At the PBE+D3(BJ) level, CuBiBr2I2 in P2/m, monoclinic (at 3 GPa) shows a hole eff. mass (directional harmonic avg.) of 0.799 m0.
At the GGA-PBE level, ordered K0.5Li0.5TaO3 in R3, rhombohedral (remark: doubtful) shows a hole eff. mass (directional harmonic avg.) of 1.867 m0.
According to GGA-PBEsol, cadmium indium aluminum oxide (CdInAlO4) in R3m, rhombohedral has a hole eff. mass (directional harmonic avg.) of 2.708 m0.
According to PBEsol+D3(BJ), a 2D sheet of ordered Sn0.75Ge0.25S2 (+3% uniaxial strain along a shortest lattice vector) has a hole eff. mass (directional harmonic avg.) of 0.545 m0, a strain energy of 7.156 meV per atom and a uniaxial stress (tension positive) of 2.024 N/m.
According to r²SCAN+D4, SiO2 in C2, monoclinic (remark: doubtful) has a hole eff. mass (directional harmonic avg.) of 4.676 m0.
According to GGA-PBEsol, Hf2N2S in P63/mmc (-1.5% biaxial strain in the (0001) plane) has a hole eff. mass (directional harmonic avg.) of 0.414 m0, a strain energy of 8.137 meV per atom and an average in-plane stress (σxx + σyy)/2 (tensile > 0) of -6.287 GPa.
According to GGA-PBEsol, CsLiTaNbO6 in R3m has a hole eff. mass (directional harmonic avg.) of 1.663 m0.
At the GGA-PBE level, scandium indium nitride (Sc5In2N7) in I4/mmm, tetragonal (+2% biaxial strain in the (110) plane, other dimensions held) (remark: doubtful: the gap is so narrow that the bands may be inverted) shows a hole eff. mass (directional harmonic avg.) of 0.380 m0.
At the SCAN level, KAs4O6I in P6/mmm, hexagonal (+1.5% biaxial strain in the (0001) plane, other dimensions held) shows a hole eff. mass (directional harmonic avg.) of 1.188 m0.
At the optB88-vdW level, ordered Mg0.25Zn0.75S0.5Se0.5 in P3m1, trigonal (+3% uniaxial strain along [1-100]) shows a hole eff. mass (directional harmonic avg.) of 0.443 m0.
At the GGA-PBEsol level, PbTiO3 in R3m shows a hole eff. mass (directional harmonic avg.) of 0.566 m0.
According to GGA-PBE, SnCO4 in Cc, monoclinic (remark: doubtful) has a hole eff. mass (directional harmonic avg.) of 5.091 m0.
According to GGA-PBE, barium lead zirconium oxide (BaPbZr2O6) in P4/mmm, tetragonal (remark: doubtful) has a hole eff. mass (directional harmonic avg.) of 1.570 m0.
At the GFN1-xTB (tight binding) level, ordered W0.5Mo0.5SSe in Cm, monoclinic (+3.6% uniaxial strain along [001], other dimensions held) (remark: doubtful: it relaxed to a cell whose proportions differ from the given one's by over 8%) shows a hole eff. mass (directional harmonic avg.) of 0.878 m0, a strain energy of 11.04 meV per atom and an axial stress under uniaxial loading (tensile positive) of 5.203 GPa.
At the LAK level, MgGeNP in P3m1, trigonal (+2% uniaxial strain along [11-20]) shows a hole eff. mass (directional harmonic avg.) of 0.392 m0.
According to DFT-LDA, Mg2HfSiO6 in R3 (remark: doubtful) has a hole eff. mass (directional harmonic avg.) of 2.749 m0.
According to DFT-LDA, GaBN2 in P-62m, hexagonal has a hole eff. mass (directional harmonic avg.) of 1.114 m0.
At the r²SCAN level, lead niobium oxide (PbNb2O6) in R3, rhombohedral (-1% biaxial strain in the (0001) plane) (remark: doubtful) shows a hole eff. mass (directional harmonic avg.) of 2.018 m0, a strain energy of 2.374 meV per atom and an average in-plane stress (σxx + σyy)/2 (tensile > 0) of -2.335 GPa.
According to r²SCAN, ordered Ge0.25Si0.75O2 in Fmm2, orthorhombic (at 12 GPa) (remark: doubtful) has a hole eff. mass (directional harmonic avg.) of 1.944 m0.
At the GGA-PBEsol level, ScBiAl2O6 in R3 (on the lattice of ScInAl2O6) shows a hole eff. mass (directional harmonic avg.) of 1.498 m0.
According to GLLB-SC, ordered W0.25Mo0.75S0.75Se1.25 in P3m1, trigonal (+0.8% biaxial strain in the (0001) plane) has a hole eff. mass (directional harmonic avg.) of 0.962 m0.
At the r²SCAN level, ordered Cd0.5Zn0.5Te in P3m1, trigonal (-3% uniaxial strain along [11-20]) shows a hole eff. mass (directional harmonic avg.) of 0.256 m0.
At the GGA-PBE level, LuYAl2O6 in R32 (+2% biaxial strain in the (0001) plane) shows a hole eff. mass (directional harmonic avg.) of 0.885 m0 and an average in-plane stress (σxx + σyy)/2 (tensile > 0) of 9.152 GPa.
At the mBJ level, rhombohedral perovskite RbGeI3 shows a hole eff. mass (directional harmonic avg.) of 0.164 m0.
At the r²SCAN level, ordered Ge0.5Si2.5N4 in I-4, tetragonal (remark: doubtful) shows a hole eff. mass (directional harmonic avg.) of 1.320 m0.
According to PBE+D3(BJ), 3R-MoSSe has a hole eff. mass (directional harmonic avg.) of 0.773 m0.
At the GGA-PBE level, 8H-SiC in P63mc, hexagonal (-1.6% uniaxial strain along [1-100]) shows a hole eff. mass (directional harmonic avg.) of 0.641 m0, a strain energy of 3.930 meV per atom and an axial stress under uniaxial loading (tensile positive) of -7.446 GPa. In the lab, unstrained SiC (α, P63mc) shows a hole mass of 1 m_e (weighted average).
According to MS2, zirconium titanium tin oxide (ZrTi2SnO8) in Imm2, orthorhombic has a hole eff. mass (directional harmonic avg.) of 2.014 m0.
According to GLLB-SC, PbCdSSe in P3m1, trigonal has a hole eff. mass (directional harmonic avg.) of 0.388 m0.
According to GGA-PBE, cubic SrSnO3 (remark: doubtful) has a hole eff. mass (directional harmonic avg.) of 1.035 m0.
According to LAK, ordered MoSe1.25S0.75 in Cm, monoclinic (+0.5% uniaxial strain along [010]) has a hole eff. mass (directional harmonic avg.) of 0.834 m0.
At the mBJ level, ordered Sn0.5Ge0.25Si0.25O2 in Pmmm, orthorhombic shows a hole eff. mass (directional harmonic avg.) of 2.119 m0.